DFT results

PW91 run on rock-salt InSe (Fm-3m), (110) surface, 8.4 Å film finished: calculated band gap = 0.00 eV; vs experiment: bulk InSe (γ (InSe-I)): band gap 1.27 eV (298 K)